Crystal, Symmetry, Case, Functional, Remark, Result
Zn₂SnO₄ (P₄₁₂₂) with 12.5% of the Zn sites occupied by Ge (3.1×10²¹ cm⁻³), -, "dopants: neutral and periodic, site neighbors: 4 O, lattice: undoped r2SCAN, site symmetry: 2, SOC: off", r2SCAN, "not checked against measurements; another form is close in energy, and other methods may prefer it", computed band center of the Ge s-derived in-gap state above the valence band edge 1.95 eV; computed Ge s in-gap band minimum above the valence-band edge 1.04 eV; computed Ge s in-gap band maximum above the valence-band maximum 2.42 eV; Ge s gap-state filling 100 %; Ge share of the in-gap Ge s level 31 %
one oxygen atom introduced into the amorphous Ru₄₆W₂₈N₂₆ structure, -, "single supercell, lowest-energy position, d(W) = 2.08, 2.09, 2.12, 2.29 Å", r2SCAN, "a most stable site has a host atom moved to another place, and a lower one may have been missed; a learned potential made the glass", "ν_min of the three O modes (host fixed) 444 cm⁻¹; O vibrational frequency (host atoms fixed, middle of three modes) 498 cm⁻¹; oxygen vibrational wavenumber in the fixed host (highest of three modes) 560 cm⁻¹"
grain-boundary diffusion of Co along the (112̄3)[11̄00] symmetric tilt boundary of hcp Ru, -, -, r2SCAN, this method missed its lab check; may depend on the cell's width, "Q along [112̄2̄] (formation + migration) 2.58 eV; activation energy in the easiest direction minus the bulk value -3.12 eV; Q_gb,min − Q_bulk + E_seg -3.49 eV"
"CoCp2 adsorbed on bare θ-TaN(0001), ending in Ta", -, "molecular adsorption, coverage 1.12 nm⁻²", r²SCAN+rVV10, "this method missed its lab check; partly dissociated, with a bond stretched by over 18%; the surface is metastable, as it has a lower form", adsorption energy (negative if bound) -7.44 eV
the aqueous cleavage of the Ga-O bond of GaCl2(H2O)-OGa(OH)2(H2O) (a cluster model of Ga2O3) by HF with H3O⁺, -, "3 further explicit waters, etchant at 1 mol/L, its parts already together, a path on which the metal first binds the new group", LC-ωPBE-D3(BJ)/SMD//B3LYP-D4, "this method missed its lab check; rough, as its top isn't a saddle; the metal has fewer neighbors than in many solids, so may react far more easily than its film; the metal may hold too few waters; ωB97M-V's barriers on metals are below measured ones; forms with a further bridge, which can be much lower, were left out", maximum Gibbs energy rise from the reactants or any minimum to a later transition state at 25 °C 25.9 kJ mol⁻¹; per-bond log10 TST rate (rate in s⁻¹) for 1 M preassociated etchant at T = 25 °C 8.3
the product complex of the gas-phase silylation Ta((CH3)3CN)(N(CH3)2)3 + SiHCl3 → Ta((CH3)3CN)(N(CH3)2)2(SiCl3) + HN(CH3)2, -, singlet, ωB97X-D3(BJ), -, Ta-N internuclear distance for the bond broken in going from reactants to products 2.36 Å; Mayer bond index of the Ta-N bond that the reaction cleaves 0.40; H-Si internuclear distance for the bond broken in going from reactants to products 2.79 Å; Mayer bond index of the H-Si bond that the reaction cleaves 0.00; Ta-Si internuclear distance for the bond formed in going from reactants to products 2.64 Å; Ta-Si MBO (bond formed on reaction) 0.84
monoclinic Ga₂O₃, -, "In–vacancy defect pair (In_Ga–V_O), charge +1, spin 1/2, on the Ga site with 4 O at a mean 1.84 Å and the O site with 3 Ga at a mean 1.91 Å, about Cs symmetry, nucleus: O with 3 Ga at 1.84 to 1.97 Å, 3.05 Å from the atom with the most spin, mean of 2 alike", HSE06, this charge is never the stable one, ¹⁷O HFC principal value A_ii (lowest in magnitude) -12.9 MHz; intermediate-magnitude principal value of the ¹⁷O hyperfine tensor -13.0 MHz; ¹⁷O principal hyperfine coupling constant (largest in magnitude) -23.3 MHz; core-polarization contribution to the ¹⁷O isotropic hyperfine coupling constant 2.55 MHz
adsorbed atomic H on Si-terminated Mo₃Si(110) precovered with N(CH₃)₂ at 3.7 × 10¹⁴ cm⁻², -, 1.35 nm² surface supercell, optB88-vdW//rev-vdW-DF2, the same calculation in rev-vdW-DF2 missed its lab check on clean surfaces; the search may have missed a lower arrangement of the layer, "ΔE_form, H₂(g) reference -0.05 eV; change in E_ads with respect to the pristine surface (positive = less strongly bound) -0.03 eV"
α-cristobalite SiO2(101) with 4.9 single silanols per nm², -, "reaction O-H* + ZrCp(NMe2)3 → O-Zr(C5H5)(NMe2)2* + HNMe2 (first ligand exchange), 1.63 nm² cell", RPBE//r²SCAN+rVV10, r2SCAN+rVV10 missed its lab check on barriers; a barrierless path may exist; a higher saddle may lie on the way; the saddle covers only a later part of the step; the saddle covers only part of the step, ΔE‡_rev (adsorbed products) -0.13 eV
corundum (Al₂O₃), -, "Ga–vacancy defect pair (Ga_Al–V_Al), charge -1, spin 1, about C1 symmetry, nucleus: Al with 6 O at 1.83 to 1.96 Å, 8.25 Å from the atom with the most spin", HSE06, the isotropic part lacks core polarization, ²⁷Al principal hyperfine constant A_ii (smallest in magnitude) -11.2 MHz; aluminum-27 A-tensor principal value ranked second by magnitude -12.9 MHz; largest-magnitude principal value of the ²⁷Al hyperfine tensor -13.3 MHz
HF* on Rh(100), -, -, detailed balance with unit sticking on optB88-vdW//rev-vdW-DF2, the same calculation in rev-vdW-DF2 missed its lab check on binding energies, log10 k_des(200 °C) in s⁻¹ 11.2; log10 k_des(300 °C) in s⁻¹ 11.5; log10 k_des(400 °C) in s⁻¹ 11.7
substitutional N on an O site near the amorphous Al₂O₃/amorphous InGaZnO₄ interface, -, "d = 5.2 Å from interface 2 into a-Al₂O₃, local coordination 3 × Al", HSE06, one site in one model; a metastable level; includes a wider rearrangement of the stack; not converged with the cell's size; this method missed its lab check; includes rebonding, ΔQ (+1/0) 19.6 amu^½ Å
a 4-layer stack of GaSe in AbbA BccB CaaC BccB stacking, -, "sites lettered from the bottom, anions in capitals", r²SCAN+rVV10, -, vdW gap d_vdW between layers 1 and 2 from the bottom (atomic plane to atomic plane) 3.311 Å; vdW gap d_vdW between layers 2 and 3 from the bottom (atomic plane to atomic plane) 3.306 Å; vdW gap d_vdW between layers 3 and 4 from the bottom (atomic plane to atomic plane) 3.311 Å
amorphous In-Ga oxide (In:Ga = 3:1), -, "In atom (bonded to 6 O; 2.97 Å from the defect) at interstitial H (charge -1; as a hydroxyl; nearest metals Ga at 2.4 Å, In at 2.6 Å, In at 2.7 Å, In at 2.8 Å and In at 2.9 Å)", HSE06 on r²SCAN geometries, "such values missed their lab check, which had only other elements; a learned potential made the glass; metals trap two of the electrons, and in HSE06 such forms are almost never as stable as charge +1; includes a lasting rearrangement of the glass; the sign means little, as η is near 1", quadrupole coupling constant C_Q of ¹¹⁵In 243 MHz
aqueous cleavage of the Si-O bond of Si(C(CH3)3)(CH3)2-OSiH3 (a cluster model of a silylated oxide or low-k film) by HF2⁻, -, "direct mechanism with no adduct intermediate, 3 additional explicit waters, etchant concentration 1 mol/L", PBE0-D3(BJ)/SMD//B3LYP-D4, this method missed its lab check, "maximum Gibbs energy rise from the reactants or any minimum to a later transition state at 25 °C 111.1 kJ mol⁻¹; log10 k (Eyring, per bond, k in s⁻¹, 25 °C, 1 M etchant) -6.7"
adsorbate-free Co(0001), -, "N atom (bonded to 3 C, and to Co of the surface) of intact adsorbed NMe3, adsorbed at a surface density of 1.19 × 10¹⁴ per cm²", r²SCAN on r²SCAN+rVV10 geometries, -, "Bader atomic charge q(N) in the electronic ground state -1.10 e; Bader atomic charge q(N) in the core-hole final state, hole charge counted -1.14 e; Bader electrons gained by the adsorbate upon core-hole creation (overestimates the charge transfer) 0.35"
a-Si₃N₄ with 4.3 NH₂ sites/nm² and 4.3 NH sites/nm², -, "band of the antisymmetric N-H stretch of NH2 bonded to Si (the higher in wavenumber of 2 such; one mode per cell) at the reacting site before the step N-H* + HfCl4 → N-HfCl3* + HCl, 1.2 nm² supercell", rev-vdW-DF2, "not checked against measurements; one small patch, and a learned potential made the glass", infrared band strength per cell for out-of-plane polarisation 3.0 km/mol
monoclinic ZrO2, P21/c, "interstitial Ni, charge +2, no free-carrier scattering, 1e20 defects/cm³, axes a < b < c", HSE06 (partly with r²SCAN force constants) + T-matrix and Boltzmann transport, the same calculation in r2SCAN missed its lab check on dopants that give free carriers; the defect's scattering is probably a little low; the host's anharmonic force constants fit less well than usual, a-axis phonon thermal conductivity at 300 K 9.52 W/(m K); phonon thermal conductivity in the b direction at 300 K 10.3 W/(m K); lattice contribution to the thermal conductivity normal to both the a and b axes at 300 K 8.30 W/(m K)
"bare tetragonal SrTiO3(001), TiO2-ended", -, "ordered monolayer of C6H6O (R-OH → RO* + H*, R = phenyl, H* on a surface anion), 3.3 molecules per nm², 1 per cell", r²SCAN+rVV10 on rev-vdW-DF2 geometries, this kind of calculation missed its lab check; such changes were mostly too negative, "work function shift ΔΦ on coating (vacuum-level step, excluding band bending) -0.20 eV"
a shorted capacitor of wurtzite Al0.67Sc0.33N (0001) between Mo(110) electrodes, -, "8 cation planes thick, ordered alloy with zigzag chains of the rarer cation, bcc Mo strained to fit the film, abrupt single-domain model, with 1/3 N removed for each outermost cation at its top interface, polarized toward the top interface, at the interface that the polarization points toward", r²SCAN+rVV10, not checked against measurements, areal density of N(film)–Mo(electrode) contacts 1.2 per nm²; minimum distance between N in the film and Mo in the electrode 2.56 Å; average N(film)–Mo(electrode) bond length 2.56 Å; areal density of Al(film)–Mo(electrode) contacts 21.7 per nm²; minimum distance between Al in the film and Mo in the electrode 2.63 Å; average Al(film)–Mo(electrode) bond length 2.89 Å
gas-phase Sc(N(CH₃)₂)3 + N₂H₄ → Sc(N(CH₃)₂)2(NH₂NH) + HN(CH₃)₂, -, -, PBE0-D3(BJ)//ωB97X-D3(BJ), the same calculation in ωB97M-V missed its lab check on transition metals' reaction enthalpies, 298 K reaction enthalpy -48.2 kJ mol⁻¹
α-quartz GeO₂, -, "F–Hf defect pair (F_O–Hf_Ge), charge 0, spin 1/2, about C1 symmetry, nucleus: O with 2 Ge at 1.74 to 1.77 Å, 1.77 Å from the atom with the most spin, the higher in isotropic coupling's size of 2 such", r²SCAN on HSE06 geometries, this charge is never the stable one, ¹⁷O quadrupolar coupling constant C_Q -6.44 MHz; net spin within the atom's Voronoi cell 0.141 electrons
In₂O₃ in the amorphous state, -, "reaction In-O + NH3 → In-NH2 + H-O of one molecule with one In-O bond, single 2.21 Å bond chosen for low E_TS, 5 O around the attacked In and 4 In around the leaving O, whose other bonds make 86°, 94° and 146° with this one", r²SCAN+rVV10, not checked against measurements; a learned potential made the glass; other bonds change too; the search is unsure in glasses with a metal; counted from a lower form of the glass, pre-reaction complex (PRC) formation energy from the free gas molecule and the empty glass host 0.39 eV
"I adatom on the Si-terminated (011) facet of IrSi, with lattice parameters b < a < c and 4.4 PF₃ per nm² preadsorbed", -, 1.57 nm² surface supercell, r²SCAN+rVV10//rev-vdW-DF2, the same calculation in rev-vdW-DF2 missed its lab check on clean surfaces, adsorption energy E_ads (negative = bound) -2.31 eV; change in E_ads with respect to the pristine surface (positive = less strongly bound) 0.37 eV